wurtzite GaN (P63mc), Mo on Ga's site, net spin 0 μB at charge +3 and 1 μB at charge +2; DD-r²SCAN + one-dimensional multiphonon theory with HSE06 coupling (remark: other routes probably dominate; the repulsion is overstated; such values missed their lab check badly, and real capture can be far faster); σ_p (direct multiphonon, 300 K, q = +2) 1.8e-22 cm²
baddeleyite-type hafnium dioxide, interstitial N adjacent to interstitial H (N_{i}–H_{i}), M_tot = 1 μ_B at q = +1, M_tot = 0 μ_B at q = 0, metastable state at q = +1; r²SCAN + one-dimensional multiphonon theory with HSE06 coupling (remark: one charge is never the lowest (negative U); other routes probably dominate; such values missed their lab check badly, and real capture can be far faster); electron trapping cross-section at 300 K, direct multiphonon mechanism, trap charge +1 before capture 4.7e-23 cm²
β-silicon nitride, Si-site Au (Au_{Si}), N↑ − N↓ equivalent to 2 μB at q = +1 and 1 μB at q = 0; HSE06 + one-dimensional multiphonon theory (remark: the spin is unsure; such values missed their lab check badly, and real capture can be far faster); σ_p (direct multiphonon, 300 K, q = 0) 5e-15 cm²; σ_p (direct multiphonon, 150 K, q = 0) 7.4e-15 cm²; σ_p (direct multiphonon, 450 K, q = 0) 3.7e-15 cm²; nonradiative hole capture coefficient at 300 K, direct multiphonon emission, for a centre initially in charge state 0 5.7e-08 cm³/s; thermal activation energy of σ_p near 300 K, hole capture by the defect in charge state 0 -0.02 eV
4H-SiC (P63mc), Ta on Si's site, on the quasi-cubic site of Si, net spin 0 μB at charge +1 and 1 μB at charge 0; HISS + one-dimensional multiphonon theory with HSE06 coupling (remark: from an extrapolated curve; other routes probably dominate; depends on where the coupling is taken; such values missed their lab check badly, and real capture can be far faster); electron trapping cross-section at 300 K, direct multiphonon mechanism, trap charge +1 before capture 3.2e-18 cm²